## Pr5GeSi2 in I4/mcm
DFT (r2SCAN) results
mean Bader effective charge QB of Pr: 1.08 e
mean Bader effective charge QB of Ge: -2.03 e
mean Bader effective charge QB of Si: -1.67 e

## NaTlCuI3 in P21/m
r2SCAN+rVV10 results
mean Bader effective charge QB of Na: 0.86 e
mean Bader effective charge QB of Tl: 0.60 e
mean Bader effective charge QB of Cu: 0.36 e
mean Bader effective charge QB of I: -0.61 e

## La6Bi3SbTe2 in C2/m
r2SCAN+rVV10 results
mean Bader effective charge QB of La: 1.55 e
mean Bader effective charge QB of Bi: -1.60 e
mean Bader effective charge QB of Sb: -1.69 e
mean Bader effective charge QB of Te: -1.40 e

## Mn2AsP in Pmmn
DFT (r2SCAN) results
mean Bader effective charge QB of Mn: 0.92 e
mean Bader effective charge QB of As: -0.74 e
mean Bader effective charge QB of P: -1.09 e

## stannite Cu2MnSnSe4 in I-42m
DFT (r2SCAN) results
mean Bader effective charge QB of Cu: 0.43 e
mean Bader effective charge QB of Mn: 1.11 e
mean Bader effective charge QB of Sn: 1.21 e
mean Bader effective charge QB of Se: -0.79 e

## La2Pt4AgGa3 in P-4m2
DFT (r2SCAN) results
mean Bader effective charge QB of La: 1.67 e
mean Bader effective charge QB of Pt: -1.12 e
mean Bader effective charge QB of Ag: -0.13 e
mean Bader effective charge QB of Ga: 0.42 e

## Ti4HgCdN2 in P-6m2
DFT (r2SCAN) results
mean Bader effective charge QB of Ti: 1.45 e
mean Bader effective charge QB of Hg: -1.02 e
mean Bader effective charge QB of Cd: -0.81 e
mean Bader effective charge QB of N: -1.97 e

## Al3RhS6 in R-3
DFT (r2SCAN) results
mean Bader effective charge QB of Al: 2.37 e
mean Bader effective charge QB of Rh: 0.67 e
mean Bader effective charge QB of S: -1.30 e

## Y3Ni8Pd in R3m
DFT (r2SCAN) results
mean Bader effective charge QB of Y: 1.57 e
mean Bader effective charge QB of Ni: -0.51 e
mean Bader effective charge QB of Pd: -0.63 e

## KUBS4 in P21/m
DFT (r2SCAN) results
mean Bader effective charge QB of K: 0.85 e
mean Bader effective charge QB of U: 2.14 e
mean Bader effective charge QB of B: 1.57 e
mean Bader effective charge QB of S: -1.14 e

## Hf2Zr3TaN6 in C2/m
DFT (r2SCAN) results
mean Bader effective charge QB of Hf: 2.13 e
mean Bader effective charge QB of Zr: 1.91 e
mean Bader effective charge QB of Ta: 1.92 e
mean Bader effective charge QB of N: -1.98 e

## YZnB5O10 in P21/c
DFT (r2SCAN) results
mean Bader effective charge QB of Y: 2.34 e
mean Bader effective charge QB of Zn: 1.42 e
mean Bader effective charge QB of B: 2.43 e
mean Bader effective charge QB of O: -1.59 e

## Ca2Pt2Sn in C2/c
DFT (r2SCAN) results
mean Bader effective charge QB of Ca: 1.40 e
mean Bader effective charge QB of Pt: -1.37 e
mean Bader effective charge QB of Sn: -0.06 e

## NaCu2ZrCl8 in P-1
r2SCAN+U+rVV10 results
mean Bader effective charge QB of Na: 0.89 e
mean Bader effective charge QB of Cu: 0.84 e
mean Bader effective charge QB of Zr: 2.45 e
mean Bader effective charge QB of Cl: -0.63 e

## Y2Pd3AlSi4 in P-4m2
DFT (r2SCAN) results
mean Bader effective charge QB of Y: 1.75 e
mean Bader effective charge QB of Pd: -1.29 e
mean Bader effective charge QB of Al: 1.82 e
mean Bader effective charge QB of Si: -0.36 e

## Pd9Cu2Ag in P4/mmm
DFT (r2SCAN) results
mean Bader effective charge QB of Pd: -0.09 e
mean Bader effective charge QB of Cu: 0.32 e
mean Bader effective charge QB of Ag: 0.16 e

## La4Ni2Rh in Fdd2
DFT (r2SCAN) results
mean Bader effective charge QB of La: 1.13 e
mean Bader effective charge QB of Ni: -1.40 e
mean Bader effective charge QB of Rh: -1.70 e

## Pu4Sb2AsN2 in C2/m
DFT (r2SCAN) results
mean Bader effective charge QB of Pu: 1.63 e
mean Bader effective charge QB of Sb: -1.10 e
mean Bader effective charge QB of As: -1.27 e
mean Bader effective charge QB of N: -1.53 e

## Zr5Co4Ni in P4/mmm
DFT (r2SCAN) results
mean Bader effective charge QB of Zr: 1.35 e
mean Bader effective charge QB of Co: -1.34 e
mean Bader effective charge QB of Ni: -1.41 e

## Sr2GeTeSe5 in Cmc21
r2SCAN+rVV10 results
mean Bader effective charge QB of Sr: 1.54 e
mean Bader effective charge QB of Ge: 0.79 e
mean Bader effective charge QB of Te: 0.57 e
mean Bader effective charge QB of Se: -0.89 e

## Sr2PdO4 in I4/mmm
DFT (r2SCAN) results
mean Bader effective charge QB of Sr: 1.60 e
mean Bader effective charge QB of Pd: 1.50 e
mean Bader effective charge QB of O: -1.18 e

## Ba2YbBiO6 in R-3
DFT (r2SCAN) results
mean Bader effective charge QB of Ba: 1.59 e
mean Bader effective charge QB of Yb: 2.14 e
mean Bader effective charge QB of Bi: 2.59 e
mean Bader effective charge QB of O: -1.32 e

## DyCo(CN)6 in P63/mmc
DFT (r2SCAN) results
mean Bader effective charge QB of Dy: 2.31 e
mean Bader effective charge QB of Co: 1.02 e
mean Bader effective charge QB of C: 0.95 e
mean Bader effective charge QB of N: -1.50 e

## DyCu3S3 in R-3
DFT (r2SCAN) results
mean Bader effective charge QB of Dy: 1.86 e
mean Bader effective charge QB of Cu: 0.48 e
mean Bader effective charge QB of S: -1.10 e